DFT results

Formula  Symmetry  System  Method  Result
Y3Ir2Pd  #123  -  MACE-MPA-0 (machine-learned potential)  energy of formation -0.84 eV per atom
SnZrCl6  #148  +0.8% uniaxial strain along [0001]  HSE06  lowest optical phonon at the zone centre (negative if imaginary) 19.05 cm⁻¹
LuYPd4Al2  #187  -  PET-OMat-S (machine-learned potential)  bulk modulus 105 GPa
VRh3  Pm-3m  +1.2% uniaxial strain along [001]  HSE06  density of states within about 0.2 eV of the Fermi level 0.385 states/eV per atom; mean Fermi velocity 6.492 10⁵ m/s; energy relative to the unstrained cell 1.957 meV/atom; uniaxial stress, positive in tension 4.026 GPa